{"compound": "Cd3ZnSe4", "space_group": "I-42m", "method": "Stillinger-Weber (force field)", "volume [Å³/atom]": 26}
{"compound": "Ca2Cu7Al3", "space_group": "P2/m", "system": "neutral Al-on-Cu antisite (site 1 of 5), 24-atom cell", "method": "r²SCAN-L", "density of states within about 0.4 eV of the Fermi level [states/eV per atom]": 0.424}
{"compound": "monoclinic IrAg₂Zn₅", "space_group": "C2/m", "system": "point defect Fe_Ir, 1 out of 4", "method": "HSE06 hybrid DFT", "remark": "doubtful", "net spin moment of the cell [μB]": 2.496}
{"compound": "Cu2TeCl6", "space_group": "R-3", "method": "rev-vdW-DF2", "energy of formation [eV/atom]": -0.7}
{"compound": "Hf3NbMn8", "space_group": "P3m1", "method": "DFT (PBEsol)", "density of states within about 0.4 eV of the Fermi level [states/eV per atom]": 1.303, "spin polarisation near the Fermi level [%]": 8.73, "largest spin moment on one atom [μB]": 0.710}
{"compound": "monoclinic LaYBiSc₃O₉", "space_group": "Cm", "method": "WC", "remark": "doubtful: it includes the strain energy of another functional's geometry", "energy of formation [eV/atom]": -3.1}
{"compound": "tetragonal CsKPdH₂(110)", "space_group": "I4mm", "system": "t_film = 6.0 Å", "method": "HSE06 hybrid DFT", "distance between the film's outermost nuclei [Å]": 3.675, "shortest distance between two atoms [Å]": 1.689}
{"compound": "SrCa3S2Cl4", "space_group": "Pm", "method": "r²SCAN+D3(BJ)", "density [g/cm³]": 2.589, "mean distance to the nearest neighbour [Å]": 2.765, "lattice constant a [Å]": 7.126, "lattice constant b [Å]": 4.106, "lattice constant c [Å]": 9.385, "β of the conventional cell [°]": 104.9}
{"compound": "monoclinic Bi₃SbS₂Te₄", "space_group": "Pm", "system": "point defect P_Sb, 1 out of 4", "method": "HSE06+D3(BJ)", "remark": "doubtful: it includes the strain energy of another functional's geometry", "substitution energy [eV]": 0.8}
{"compound": "rhombohedral TiTa₂NbC₃", "space_group": "R3m", "system": "point defect Ta_Nb⁰, simulation box of 28 atoms", "method": "BLYP", "density of states within about 0.4 eV of the Fermi level [states/eV per atom]": 0.476}
{"compound": "tetragonal Cu₃AsS₄", "method": "r²SCAN+SOC", "density of states within about 0.4 eV of the Fermi level [states/eV per atom]": 0.181}
{"compound": "orthorhombic VCr", "space_group": "Imma", "method": "r2SCAN meta-GGA", "density of states within about 0.2 eV of the Fermi level [states/eV per atom]": 0.761, "mean Fermi velocity [10⁵ m/s]": 4.171}
{"compound": "orthorhombic RhIrPt₂", "space_group": "F222", "method": "MACE-MPA-0 (machine-learned potential)", "shear modulus (Hill average) [GPa]": 118.6, "Young's modulus (Hill average) [GPa]": 313.2, "energy of mixing from RhPt3 and RhIr3 in the I4/mmm structure [meV/atom]": 33.27, "Poisson's ratio (Hill average)": 0.321, "longitudinal speed of sound in a polycrystal [km/s]": 4.839, "transverse speed of sound in a polycrystal [km/s]": 2.486}
{"compound": "TaCrAlC", "space_group": "P63mc", "system": "(10-10) surface, 12.9 Å film", "method": "AM05", "density of states within about 0.2 eV of the Fermi level [states/eV per atom]": 0.740, "spin polarisation near the Fermi level [%]": 9.25, "largest spin moment on one atom [μB]": 2.934}
{"compound": "rhombohedral BaBiO₃", "system": "point defect Sr_Bi (site 2 of 2), 1 out of 8", "method": "BEEF-vdW", "substitution energy [eV]": -2.8}
{"compound": "InSiTe3", "space_group": "P-31m", "method": "HSE06+D3(BJ)", "calculated widest gap near the Fermi level [eV]": 0.978, "calculated gap between filled and empty levels [eV]": 0.978}
{"compound": "HfZr3NbN5", "space_group": "Imm2", "system": "(010) surface, 9.0 Å film", "method": "DFT (PBEsol)", "surface energy [J/m2]": 1.6}
{"compound": "hexagonal Ti₄AlCN₂", "space_group": "P6₃/mmc", "system": "point defect P_N, x_P = 25%", "method": "r2SCAN meta-GGA", "lattice constant a [Å]": 3.057, "lattice constant c [Å]": 24.09, "mean distance from the doped site to its 6 nearest neighbours [Å]": 2.433, "change in volume per atom [%]": 6.401}
{"compound": "tetragonal MgAg₂TiSe₄(100)", "space_group": "I-4", "system": "t_film = 8.9 Å", "method": "HISS", "calculated band gap [eV]": 2.3}
{"compound": "monoclinic La₄As₃Se", "space_group": "P2/c", "system": "point defect V_La⁰ (next to 4 As and 2 Se), 32-site supercell, all Δμ = 0 relative to the elemental phases", "method": "DFT (PBEsol)", "defect formation energy [eV]": 4.8}
{"compound": "CaOBr", "system": "Cl substituting for Br in a sheet, 1 in 8", "method": "r2SCAN meta-GGA", "calculated widest gap near the Fermi level [eV]": 3.423, "calculated gap between filled and empty levels [eV]": 3.423}
{"compound": "LaAu₂ZnAl", "system": "(100) film, t ≈ 8 Å, outermost Al atoms replaced with Ge", "method": "HSE06 hybrid DFT", "calculated band gap [eV]": 0.0}
{"compound": "monoclinic TiCuAl₅", "space_group": "Cm", "method": "DFT-LDA", "calculated band gap [eV]": 0.0}
{"compound": "orthorhombic ordered MnGa₀.₂₅Al₀.₇₅", "space_group": "Pmmm", "system": "point defect Al_Mn⁰ (next to 6 Al, 2 Ga and 4 Mn), 32-site supercell, all Δμ = 0 relative to the elemental phases", "method": "r2SCAN meta-GGA", "defect formation energy [eV]": 0.6}
{"compound": "Heusler FeCo₂Ga", "system": "point defect Pt_Ga, 1 out of 8", "method": "r2SCAN meta-GGA", "lattice constant a [Å]": 5.704, "mean distance from the doped site to its 8 nearest neighbours [Å]": 2.495, "change in volume per atom [%]": 1.734}
{"compound": "MgCu2SnTe4", "space_group": "P-42m", "system": "I substituting for Te, 1 in 16", "method": "HISS", "remark": "doubtful: the average over energy may be far from the value at the Fermi level itself, and can even change the other way", "density of states within about 0.4 eV of the Fermi level [states/eV per atom]": 0.085}
{"compound": "tetragonal Cr₂C", "space_group": "I4/mcm", "method": "MN15-L", "density of states within about 0.4 eV of the Fermi level [states/eV per atom]": 0.769}
{"compound": "tetragonal ordered Ta₂W₀.₅Mo₀.₅(110)", "space_group": "P4/mmm", "system": "t_film = 6.8 Å", "method": "HSE06 hybrid DFT", "remark": "doubtful: it includes the strain energy of another functional's geometry", "surface energy [J/m2]": 3.0}
{"compound": "monoclinic Ca₂Ir₂InSn₃", "space_group": "Cm", "method": "r2SCAN meta-GGA", "shortest distance between two atoms [Å]": 2.712}
{"compound": "Ca2Pd3Sn2", "space_group": "R3m", "system": "Na substituting for Ca (11-fold site), 12.5% Na", "method": "MS0", "density of states within about 0.4 eV of the Fermi level [states/eV per atom]": 0.473}
{"compound": "tetragonal LiBrF₄", "space_group": "I-4", "system": "point defect S_Br, x_S = 25%", "method": "PBEsol+SOC", "net spin moment of the cell [μB]": 1, "largest spin moment on one atom [μB]": 0.421, "largest orbital moment on one atom, in size [μB]": 0.000}
{"compound": "tetragonal SmNi₂Sb₂", "space_group": "P4/nmm", "method": "HSE06 hybrid DFT", "remark": "not the ground state", "calculated band gap [eV]": 0.0}